Q: What does r2SCAN meta-GGA give for an erbium-for-gallium substitution (ErGa) in GaInO$_{4}$Zn (R3m, no. 160)?
A: The d$_{NN}$(Er–O) at q = 0 is 2.10 Å and the Er dopant offset from the lattice site at q = 0 is 0.04 Å.